Relaxed structures from a DFT study of Mg on Si's site in SiC (F-43m); 3C polytype

They can include metastable forms, forms that only their symmetry keeps from distorting, and reference structures, such as a clean host or a free molecule. Many lattices were held, and may come from another functional. Learned potentials proposed many of the starting structures, and made any amorphous part.

A supercell with the defect (108 C, 1 Mg and 107 Si atoms, charge -1, net moment 1 μB), relaxed in HSE06:
216
Lattice="0 13.0701 0 -13.0701 0 0 0 0 13.0701" pbc="T T T"
Si -10.898 2.176 0.006
Si -2.168 2.182 0.011
Si -13.068 4.358 0
Si -4.351 4.36 0.001
Si -6.533 6.541 0.006
Si -2.176 6.536 0.001
Si -8.715 8.711 0
Si -4.355 8.713 0.003
Si 0.001 8.712 0.001
Si -10.893 10.889 0.001
Si -6.538 10.882 0.01
Si -2.179 10.892 0.002
Si -8.716 13.065 0.001
Si 0.001 13.069 0.003
C -11.987 1.088 1.096
C -7.625 1.088 1.089
C -3.265 1.088 1.092
C -9.804 3.268 1.089
C -5.445 3.268 1.089
C -1.082 3.269 1.096
C -11.98 5.448 1.089
C -7.626 5.447 1.089
C -3.263 5.45 1.093
C -9.804 7.624 1.089
C -5.444 7.631 1.096
C -1.088 7.626 1.091
C -11.982 9.801 1.091
C -7.626 9.795 1.096
C -3.266 9.803 1.091
C -9.807 11.977 1.093
C -5.444 11.978 1.092
C -1.09 11.98 1.092
Si -6.537 0 2.176
Si -2.179 0 2.178
Si -8.714 2.179 2.177
Si -4.357 2.18 2.176
Si 0 2.181 2.178
Si -10.891 4.357 2.176
Si -6.535 4.357 2.176
Si -2.176 4.36 2.178
Si -8.715 6.535 2.176
Si -4.355 6.538 2.178
Si 0.001 6.536 2.177
Si -10.892 8.713 2.178
Si -6.537 8.713 2.179
Si -2.178 8.714 2.179
Si -8.716 10.889 2.177
Si -4.357 10.892 2.178
Si -0.001 10.891 2.179
Si -10.894 13.069 2.178
C -9.807 1.088 3.263
C -5.446 1.09 3.267
C -1.086 1.088 3.265
C -11.988 3.269 3.26
C -7.625 3.269 3.267
C -3.265 3.271 3.265
C -9.806 5.45 3.263
C -1.089 5.449 3.267
C -5.445 5.45 3.263
C -11.982 7.626 3.266
C -7.626 7.631 3.26
C -3.266 7.626 3.268
C -9.806 9.802 3.267
C -5.445 9.8 3.265
C -1.09 9.803 3.268
C -11.983 11.98 3.268
C -7.628 11.979 3.265
C -3.266 11.98 3.267
Si -10.902 2.181 4.347
Si -2.168 2.185 4.346
Si -6.538 6.545 4.347
Si -6.541 10.882 4.347
Si -8.719 0.001 4.354
Si -4.357 0.001 4.352
Si 0 0 4.357
Si -6.537 2.18 4.359
Si -8.718 4.361 4.356
Si -4.358 4.362 4.354
Si 0.001 4.36 4.354
Si -10.893 6.536 4.354
Si -2.179 6.537 4.357
Si -8.716 8.713 4.354
Si -4.357 8.713 4.357
Si -0.001 8.714 4.356
Si -10.893 10.892 4.357
Si -2.179 10.892 4.357
C -11.984 1.088 5.443
C -7.633 1.09 5.44
C -3.249 1.088 5.427
C -9.831 3.267 5.418
C -5.446 3.276 5.44
C -1.087 3.271 5.444
C -3.266 5.449 5.444
C -11.985 5.45 5.442
C -7.624 5.474 5.418
C -9.807 7.628 5.442
C -5.444 7.627 5.443
C -1.09 7.627 5.445
C -11.983 9.803 5.445
C -7.628 9.801 5.444
C -3.266 9.803 5.445
C -9.806 11.98 5.444
C -5.444 11.964 5.429
C -1.089 11.979 5.444
Si -10.89 0.004 6.539
Si -2.173 0 6.535
Si -13.068 2.179 6.535
Si -8.726 2.205 6.527
Si -4.331 2.204 6.51
Si -10.892 4.36 6.53
Si -6.562 4.368 6.527
Si -2.176 4.362 6.536
Si -8.716 6.535 6.53
Si -4.361 6.532 6.539
Si 0 6.538 6.533
Si -10.894 8.713 6.534
Si -6.537 8.711 6.535
Si -2.179 8.713 6.535
Si -8.719 10.89 6.537
Si -4.357 10.887 6.536
Si 0 10.893 6.535
Si -6.562 13.046 6.511
C -5.289 0.934 7.468
C -7.725 3.368 7.499
C -9.803 1.087 7.623
C -1.089 1.09 7.625
C -11.981 3.268 7.623
C -3.261 3.276 7.625
C -5.444 5.446 7.622
C -9.824 5.467 7.622
C -1.085 5.45 7.624
C -11.987 7.631 7.623
C -7.625 7.624 7.623
C -3.265 7.627 7.623
C -9.807 9.799 7.623
C -5.446 9.802 7.625
C -1.087 9.8 7.623
C -11.984 11.978 7.623
C -7.633 11.976 7.626
C -3.25 11.964 7.623
Si -13.068 0 8.714
Si -10.884 2.178 8.713
Mg -6.56 2.202 8.739
Si -2.18 2.18 8.715
Si -13.068 4.357 8.713
Si -8.712 4.355 8.684
Si -4.348 4.368 8.741
Si -10.898 6.541 8.711
Si -6.534 6.526 8.712
Si -2.169 6.545 8.717
Si -8.714 8.712 8.714
Si -4.357 8.711 8.715
Si 0 8.713 8.716
Si -10.902 10.882 8.717
Si -6.537 10.894 8.715
Si -2.169 10.883 8.72
Si -4.333 13.046 8.74
Si -8.725 13.063 8.741
C -11.981 1.088 9.804
C -3.262 1.09 9.812
C -9.798 3.264 9.8
C -1.089 3.269 9.804
C -11.981 5.446 9.804
C -7.621 5.44 9.799
C -3.239 5.473 9.802
C -9.803 7.624 9.804
C -5.445 7.624 9.803
C -1.082 7.631 9.804
C -11.988 9.795 9.804
C -7.625 9.803 9.804
C -3.266 9.801 9.806
C -9.831 11.953 9.803
C -5.447 11.976 9.811
C -1.087 11.979 9.806
C -7.727 0.964 9.905
C -5.32 3.369 9.904
Si -2.176 0.001 10.897
Si -8.713 2.149 10.891
Si -13.068 2.179 10.892
Si -4.348 2.206 10.904
Si -10.884 4.35 10.886
Si -6.506 4.354 10.89
Si -2.178 4.361 10.896
Si -13.068 6.535 10.893
Si -8.708 6.526 10.886
Si -4.352 6.535 10.895
Si -10.891 8.711 10.893
Si -6.535 8.711 10.892
Si -2.176 8.713 10.895
Si -8.718 10.891 10.896
Si -4.358 10.889 10.897
Si 0.001 10.889 10.895
Si -10.893 13.065 10.895
Si -6.563 13.063 10.904
C -9.825 1.086 12.003
C -5.444 1.087 11.981
C -1.085 1.088 11.986
C -11.981 3.268 11.982
C -7.622 3.264 11.976
C -3.239 3.268 12.009
C -9.801 5.444 11.979
C -1.084 5.449 11.985
C -5.443 5.467 12.002
C -11.98 7.624 11.983
C -7.626 7.624 11.982
C -3.263 7.628 11.985
C -9.806 9.798 11.984
C -5.445 9.799 11.986
C -1.089 9.802 11.984
C -11.985 11.977 11.986
C -7.625 11.953 12.009
C -3.266 11.98 11.984
Si -4.361 0.004 13.067
Si -6.534 2.177 13.062
Si -8.708 4.35 13.062
Si -10.89 6.533 13.068
